First-principles data

[DFT-HSE06] InGaZnO₄ (amorphous), O vacancy (charge +1; the missing O was bonded to 2 Ga and 1 Zn; nearest metals Ga at 1.7 Å, Zn at 1.9 Å, In at 2.8 Å, Ga at 2.8 Å and In at 3.4 Å) (remark: not checked against measurements; a learned potential made the glass): ΔE vs. the mean of the q+1 and q−1 charge states (state q never stable if ΔE > 0) = 1.11 eV
[HSE06 on r²SCAN geometries] non-crystalline In-Zn oxide of metal composition In:Zn = 1:2, Zn atom (bonded to 4 O; 3.87 Å from the defect) at interstitial H (charge -1; as a hydroxyl; nearest metals Zn at 2.4 Å, In at 2.4 Å, In at 2.8 Å, Zn at 3.0 Å and In at 3.0 Å) (remark: such values missed their lab check; a learned potential made the glass; it may ionize in a larger cell; metals trap two of the electrons, and in HSE06 such forms are almost never as stable as charge +1): ⁶⁷Zn NQCC (C_Q) = 14.3 MHz
[detailed balance with unit sticking on rev-vdW-DF2] H₂O on Ni/Si-terminated NiSi(111) (remark: this method missed its lab check on binding energies): common logarithm of the desorption rate coefficient k_des in s⁻¹ at 200 °C = 9.8, common logarithm of the desorption rate coefficient k_des in s⁻¹ at 300 °C = 10.8, common logarithm of the desorption rate coefficient k_des in s⁻¹ at 400 °C = 11.4
[LAK on r²SCAN geometries] amorphous Ga2O3, O atom (bonded to 3 Ga; 2.95 Å from the defect) at interstitial H (charge -1; as H on metal; nearest metals Ga at 1.5 Å, Ga at 3.0 Å, Ga at 3.1 Å, Ga at 3.1 Å and Ga at 3.2 Å) (remark: such values missed their lab check; a learned potential made the glass; usually not the lowest form at this charge): electric quadrupole coupling constant C_Q of the O-17 nucleus = 4.41 MHz
[ωB97M-V//ωB97X-D3(BJ)] gas-phase dissociative ionization e⁻ + GaCl3(NMe3) → GaCl2(NMe3) + Cl⁺ + 2 e⁻ (remark: not checked against measurements): thermochemical onset at 0 K = 17.55 eV
[PBEsol ΔSCF on HSE06 geometries] amorphous HfO₂/amorphous SiO₂ heterostructure, O atom (bonded to 2 Si at 1.63 Å with an angle of 130°; 0.1 Å into the amorphous HfO2 from the interface) in a stack (remark: atoms' shifts narrowly missed their lab check; one small model of the interface): core-level shift (CLS) of O 1s from its mean binding energy at interior sites of the amorphous HfO₂ = 1.34 eV, initial-state (IS) term of the O 1s core-level shift (CLS) with the mean line inside the amorphous HfO₂ taken as zero = 0.10 eV, final-state term of ΔEB(O 1s) relative to the mean line inside the a-HfO₂ = 1.24 eV
[DFT-r2SCAN] zinc-blende aluminum arsenide (space group #216), Rh_Al defect (remark: the spin is unsure): N_unpaired (q = +2) = 0.0, N_unpaired (q = +1) = 1
[ωB97M-V//ωB97X-D3(BJ)] gaseous SnMe3(NSi2H6), name: (disilylamido)trimethyltin (remark: not checked against measurements): vertical ionization energy = 8.90 eV, ionization energy (adiabatic) = 8.32 eV